We ran PET-OMat-S (machine-learned potential) on Ru on the Mo site in MoB (molybdenum monoboride) (space group C2/c) (site fraction 1/14) and found that its substitution energy E_sub is 0.9 eV.

We ran HSE06 on a neutral O vacancy (site 1 of 3) in Hf3VO8 (space group C2/m) (36-atom cell) (remark: doubtful: the result may owe much to the strain of another method's geometry) and found that its theoretical widest gap in the density of states around EF is 1.489 eV and its theoretical ε(lowest unoccupied) − ε(highest occupied) is 0.777 eV.

When a (110) film of Sr3Zn2Sn4 (about 9 Å thick (on the ordered crystal's own axes), with Ge for the outermost Sn) is calculated with HSE06, the electronic density of states near the Fermi level (within about 0.2 eV) is 0.319 states/eV per atom.

When CaLa4Au5 (space group P4/mmm) is calculated with r2SCAN+SOC, the electronic density of states near the Fermi level (within about 0.2 eV) is 0.708 states/eV per atom.

When a slab model of the (100) surface of K2MgGeSe4 (slab thickness of about 12 Å, indexed in the ordered cell, Se atoms nearest the surface replaced with Te) is calculated with HLE17, the IP is 6.9 eV.

When Zr3Au2In (space group P4/mmm) is calculated with PBEsol, the E_form is -0.5 eV per atom.

When YBiSe (space group P4/nmm) is calculated with AM05 (remark: doubtful), the electronic density of states near the Fermi level (within about 0.2 eV) is 0.047 states/eV per atom.

We ran HSE06 on a (110) film of RuNi2Cu2Al5 (about 8 Å thick (on the ordered crystal's own axes), with In for the outermost Al) and found that its work function φ is 4.2 eV.

When the Rh2AgZn3(010) surface (space group Cmmm) (12.7-Å-thick slab) is calculated with rev-vdW-DF2 (remark: doubtful: it includes the strain energy of another functional's geometry), the γ_surf is 1.8 J m-2.

We ran r2SCAN+rVV10 on a sheet of FeWO4Cl (space group P4/nmm) (1 layer) (remark: not the ground state; doubtful) and found that its harmonic average of the effective mass of holes over crystal directions is 4.303 m_0.

When Se on the S site (site 2 of 3) in Ba2Sn3S8 (space group C2/m) (site fraction 1/16) is calculated with LDA, the theoretical widest gap in the density of states around EF is 0.760 eV and the theoretical ε(lowest unoccupied) − ε(highest occupied) is 0.760 eV.

We ran HSE06+D3 on CaMgP2Se6 (space group R3) and found that its cell parameter a is 6.577 Å, its lattice parameter c is 20.86 Å, its density is 3.826 g/cc, its nearest-neighbor distance averaged over all atoms is 2.320 Å and its mean interlayer spacing ⟨d⟩ is 6.953 Å.

When S on the Te site (next to 4 Hg) in ordered Hg0.75Zn0.25Se0.5Te0.5 (space group Pm) (site fraction 1/8) is calculated with r2SCAN, the cell parameter a is 7.617 Å, the cell length b is 4.366 Å, the lattice parameter c is 7.667 Å, the avg. dopant–NN distance (4 neighbors) is 2.565 Å and the relative change in volume per atom is -2.144 %.

When Au on the Pt site in LuPtAs (space group P63/mmc) (site fraction 1/12) is calculated with r2SCAN+rVV10 (remark: doubtful: the k-mesh, or the interpolation on it, may be too coarse), the substitution energy E_sub is 0.9 eV.

When NbVW2Ti4C8 (space group C2/m) is calculated with MACE-MPA-0 (machine-learned potential), the transverse wave speed cT in a polycrystalline solid is 4.771 km s⁻¹ and the ΘD (elastic) is 727.4 K.

When a neutral vacant Na site (next to 2 F and 5 O) in Na2SVO4F3 (space group P-1) (44-atom simulation cell, with respect to the elemental phases) is calculated with r2SCAN, the defect formation enthalpy ΔHf is 3.7 eV.